* tetragonal (P42/nmc) HfO2 with uncompensated O vacancies on 6.25% of the O sites, no applied stress or strain, modeled with a Hf32O60 cell: PBEsol (remark: the same calculation in r2SCAN+rVV10 missed its lab check; the tetragonal cell is distorted, and is tetragonal only on average; the gap is narrow, which makes responses unsure) orientationally averaged static dielectric constant, clamped cell 39.6, lowest eigenvalue of the clamped static dielectric tensor 22.1, intermediate principal low-frequency dielectric constant at constant strain, ionic plus electronic 39.5, highest principal static relative permittivity at constant strain 57.2
* monoclinic (P21/c) Hf0.5Zr0.5O2 with Ca on 9.38% of the cation sites and compensating vacancies on 4.69% of the O sites, stress-free, one quasi-random Zr15Hf14Ca3O61 cell: PBEsol orientationally averaged static dielectric constant, clamped cell 18.7, lowest eigenvalue of the clamped static dielectric tensor 16.3, intermediate principal low-frequency dielectric constant at constant strain, ionic plus electronic 19.2, highest principal static relative permittivity at constant strain 20.5
* polar orthorhombic (Pca21) Hf0.5Zr0.5O2 with Ga on 6.25% of the cation sites and compensating vacancies on 1.56% of the O sites, (111) film at 0% biaxial strain, one quasi-random Hf15Zr15Ga2O63 cell: r²SCAN (remark: not checked against measurements) orientationally averaged static dielectric constant, clamped cell 25.2, out-of-plane static dielectric constant at fixed strain 26.2, ⟨ε_∞⟩ 4.81, static k value along the long a-axis at fixed strain 20.5, strain-clamped static dielectric constant ε_bb 26.3, static dielectric constant parallel to the polarization axis c at constant strain 28.8
* Ruddlesden-Popper Sr3Zr2O7, (001) film at +2% biaxial strain, space group Cmc21, the ideal Ruddlesden-Popper cell's axes a ≤ b, single domain at 0 K and fixed strain: LDA (remark: not checked against measurements) average static dielectric constant 29.9, static out-of-plane permittivity 16.9, a-axis static dielectric constant 36.4, static dielectric constant along b 36.4, static dielectric constant along c 16.9
* rutile cell of 8 TiO2 formula units with 2 Ti replaced with Ga and 1 O atom removed, (110) film commensurately strained to a IrO2 substrate, minimum-energy configuration among those examined, P1, ideal rutile axes ordered a ≤ b, single domain, 0 K, all strains held constant: LDA (remark: the same calculation in r2SCAN+rVV10 missed its lab check; for one orientation of the dopants; the cell is polar, so this may be a frozen ferroelectric's response; undoped rutile TiO2 comes out much too soft) average static dielectric constant 75.2, static out-of-plane permittivity 72.4, a-axis static dielectric constant 51.2, static dielectric constant along b 69.3, static dielectric constant along c 105
* monoclinic (P21/c) Hf0.5Zr0.5O2 with Ba on 6.25% of the cation sites and compensating vacancies on 3.12% of the O sites, clamped to the polar phase's (111) plane at +2% biaxial strain, in its own lowest orientation, one quasi-random Hf15Zr15Ba2O62 cell: r2SCAN+rVV10 (remark: not checked against measurements) orientationally averaged static dielectric constant, clamped cell 19.8, out-of-plane static dielectric constant (constant strain, long axis ~55° and twofold axis ~55° from the film normal, normal inside the obtuse angle) 20.9, ⟨ε_∞⟩ 4.81, lowest eigenvalue of the clamped static dielectric tensor 16.8, intermediate principal low-frequency dielectric constant at constant strain, ionic plus electronic 21.1, highest principal static relative permittivity at constant strain 21.6
* Ba-doped polar orthorhombic Hf0.5Zr0.5O2 (Pca2₁) with Ba on 3.12% of cation sites and charge-compensating vacancies on 1.56% of O sites, (001) film, -3% epitaxial strain, one Zr16Hf15BaO63 SQS supercell: r²SCAN (remark: not checked against measurements) orientationally averaged static dielectric constant, clamped cell 21.8, out-of-plane static dielectric constant at fixed strain 24.8, ⟨ε_∞⟩ 4.88, static k value along the long a-axis at fixed strain 19.0, strain-clamped static dielectric constant ε_bb 21.7, static dielectric constant parallel to the polarization axis c at constant strain 24.8
* polar orthorhombic HfO2 (space group Pca2_1) with compensating V_O on 3.12% of O sites and Sr on 6.25% of cation sites, the dopants filling adjacent cation planes normal to the b axis in turn, no applied stress or strain, modeled with a Hf30Sr2O62 cell: r2SCAN+rVV10 orientationally averaged static dielectric constant, clamped cell 21.3, static k value along the long a-axis at fixed strain 19.9, strain-clamped static dielectric constant ε_bb 21.6, static dielectric constant parallel to the polarization axis c at constant strain 22.3
* Ba- and W-codoped o-ZrO2 (Pca2₁), Ba at 6.25% and W at 6.25% of the cation sublattice, fully relaxed Zr28Ba2W2O64 supercell, one special quasi-random structure: HSE06 (remark: the polar phase is strongly distorted; linear only in small fields; functionals disagree widely) orientationally averaged static dielectric constant, clamped cell 43.3, static k value along the long a-axis at fixed strain 24.1, strain-clamped static dielectric constant ε_bb 41.4, static dielectric constant parallel to the polarization axis c at constant strain 64.4
* Ruddlesden-Popper phase Sr3Ti2O7 with 2 K-for-Sr and 2 Ta-for-Ti substitutions per 2 formula units, lowest arrangement found, stress-free, space group C2, the ideal Ruddlesden-Popper cell's axes a ≤ b, single domain at 0 K and fixed strain: LDA (remark: the same calculation in r2SCAN+rVV10 missed its lab check; a very soft mode makes the permittivity uncertain along one axis) average static dielectric constant 68.3, a-axis static dielectric constant 94.9, static dielectric constant along b 95.3, static dielectric constant along c 14.8
* tetragonal ZrO2 in P42/nmc with Ce on 6.25% of cation sites, dopants filling adjacent cation planes in sequence, normal to c of the polar phase, no applied stress or strain, modeled with a Zr30Ce2O64 cell: HSE06 (remark: the same calculation in r2SCAN+rVV10 missed its lab check) orientationally averaged static dielectric constant, clamped cell 52.0, lowest eigenvalue of the clamped static dielectric tensor 19.3, intermediate principal low-frequency dielectric constant at constant strain, ionic plus electronic 67.5, highest principal static relative permittivity at constant strain 69.3
* rutile phase of TiO2, (101) film strained 25% of the way to the lattice of RhO2, space group P21/c, the ideal rutile cell's axes, single domain at 0 K and fixed strain: LDA (remark: the same calculation in r2SCAN+rVV10 missed its lab check; functionals disagree over twofold along one direction; undoped rutile TiO2 comes out much too soft) average static dielectric constant 219, static out-of-plane permittivity 277, a-axis static dielectric constant 190, static dielectric constant along b 171, static dielectric constant along c 295
* Ce-doped tetragonal HfO2 (P42/nmc) with 37.5% of the cation sites substituted, fully relaxed Hf20Ce12O64 supercell, one special quasi-random structure: r²SCAN (remark: the same calculation in r2SCAN+rVV10 missed its lab check; the tetragonal cell is distorted, and is tetragonal only on average) orientationally averaged static dielectric constant, clamped cell 31.2, lowest eigenvalue of the clamped static dielectric tensor 25.7, intermediate principal low-frequency dielectric constant at constant strain, ionic plus electronic 32.9, highest principal static relative permittivity at constant strain 35.1
* monoclinic P21/c ZrO2 co-doped with Y (6.25%) and Ta (6.25%) on the cation sublattice, Zr28Y2Ta2O64 SQS supercell, one configuration, matched to the polar phase's (001) plane at +2% biaxial strain, own lowest-energy orientation: r2SCAN+rVV10 (remark: not checked against measurements) orientationally averaged static dielectric constant, clamped cell 20.0, ε_r,⊥ (static, clamped), long axis and twofold axis in the film's plane 22.7, ⟨ε_∞⟩ 4.84, lowest eigenvalue of the clamped static dielectric tensor 16.6, intermediate principal low-frequency dielectric constant at constant strain, ionic plus electronic 20.5, highest principal static relative permittivity at constant strain 22.8
* polar orthorhombic (Pca21) ZrO2 with Sc on 6.25% of the cation sites and compensating vacancies on 1.56% of the O sites, (001) film at -2% biaxial strain, one quasi-random Zr30Sc2O63 cell: r²SCAN (remark: not checked against measurements) orientationally averaged static dielectric constant, clamped cell 24.0, out-of-plane static dielectric constant at fixed strain 27.4, ⟨ε_∞⟩ 4.99, static k value along the long a-axis at fixed strain 20.3, strain-clamped static dielectric constant ε_bb 24.3, static dielectric constant parallel to the polarization axis c at constant strain 27.4
* O-deficient, Gd-doped monoclinic HfO2 (P21/c), 6.25% of cation sites holding Gd and 1.56% of O sites empty for charge neutrality, Hf30Gd2O63 SQS supercell, one configuration, matched to the polar phase's (111) plane at -1% biaxial strain, own lowest-energy orientation: LDA (remark: not checked against measurements; the monoclinic phase is strongly distorted) orientationally averaged static dielectric constant, clamped cell 23.9, out-of-plane static dielectric constant at constant strain, long axis about 55° and twofold axis about 55° off the film normal, the normal lying in its acute angle 24.2, ⟨ε_∞⟩ 4.96, lowest eigenvalue of the clamped static dielectric tensor 17.5, intermediate principal low-frequency dielectric constant at constant strain, ionic plus electronic 22.7, highest principal static relative permittivity at constant strain 31.4